{"formula": "cyclo[C(CH(CH3)2)CH2CH2C(CH3)CHCH]* → cyclo[C(CH(CH3)2)CHCH2C(CH3)CHCH]* + H* on Ru(10-15)", "xc": "RPBE//rev-vdW-DF2", "remark": "not checked against measurements", "reaction energy (each species adsorbed separately) [eV]": -0.41}
{"formula": "TiN(111), with a full layer of O in the places of the next N, and H on one O in three", "case": "reaction O-H* + Si(nPr)(OMe)3 → O-Si(nPr)(OMe)2* + MeOH (Si(nPr)(OMe)3 = trimethoxy(propyl)silane), 0.93 nm² cell", "xc": "optB88-vdW//r2SCAN+rVV10", "remark": "r2SCAN+rVV10 missed its lab check on barriers; includes a surface proton's move", "activation barrier (from the adsorbed state) [eV]": 1.02}
{"formula": "clean Al(111) surface after uptake of 21.8 O atoms/nm²", "case": "surface unit cell of 0.83 nm²", "xc": "r2SCAN+rVV10", "remark": "a rebuilt layer, which a real surface needn't reach; from a provisional projection", "mean ICOHP of the intact back bonds to Al before the modification (surface Al bonded to 1 O of the added atoms) [eV]": -1.71, "mean ICOHP of the intact back bonds to Al after the modification (surface Al bonded to 1 O of the added atoms) [eV]": -1.77}
{"formula": "Rh(C2H4)Cp adsorbed on Rh(211)", "xc": "r2SCAN+rVV10//rev-vdW-DF2", "remark": "the same calculation in rev-vdW-DF2 missed its lab check; the slab's lower magnetic state isn't used", "formation energy (against Rh(s), CH4(g) and H2(g)) [eV]": 5.78}